Computed values

According to r2SCAN+rVV10, the cesium cadmium telluride Cs2Cd3Te4 (Pnma) has a magnetic moment per atom of 0.00 μB per atom.

According to r²SCAN, the (001) facet of YTaRhIrSb2 (I212121) has a valence band maximum below the vacuum level of 3.73 eV.

At the r²SCAN level, intermetallic Mg4Hg2CdGa (I4/mcm) shows a formation enthalpy of -0.15 eV per atom.

At the r2SCAN+rVV10 level, the (102) facet of ScSbTe3 (Pnma) (remark: may be polar) shows an E_surf of 0.31 J m-2.

At the HSE06+D3 level, AlHS (R3m) shows a magnetic moment per atom of 0.00 μB per atom.

According to r²SCAN, the cerium hafnium oxide CeHf7O16 (P1) has a magnetic moment per atom of 0.00 μB per atom.

According to r2SCAN+U, the barium strontium molybdenum oxide Ba2SrMoO6 (P21/c) has a G of 37 GPa and an elastic modulus (E) of 100 GPa.

At the r²SCAN level, intermetallic CuAl4 (P4/nmm) shows a bandwidth of hyperbolic dispersion of 0.00 eV, a chroma C* of 3, a CIELAB L* of 91, a red–green coordinate a* of 1, a color coordinate b* of 2 and a lowest plasma energy ħω_p over all polarisations of 4.60 eV.